Substitutional oxygen on the nitrogen site (O_N) (next to 1 Hf and 5 Zr) in C2Hf3N5Zr4 (I4mm) (20% O-doped) was studied in PBEsol, where its density of states within about 0.4 eV of the Fermi level equals 0.295 states/eV per atom.
Substitutional bismuth on the titanium site (Bi_Ti) (site 1 of 2) in ordered Hf0.25Ti0.75N (Cmmm) (substituted fraction x = 1/12) was studied in r2SCAN, where its density of states within about 0.4 eV of the Fermi level equals 0.420 states/eV per atom.
Substitutional phosphorus on the germanium site (P_Ge) (next to 1 Ge and 3 Sn) in ordered Sn0.25Ge0.75 (R3m) (substituted fraction x = 1/21) was studied in PBEsol (remark: doubtful), where its density of states within about 0.4 eV of the Fermi level equals 0.142 states/eV per atom.
Within PBE, ordered Zr0.5Ti0.5N (P-6m2) is found to have a density of states within about 0.4 eV of the Fermi level of 0.295 states/eV per atom.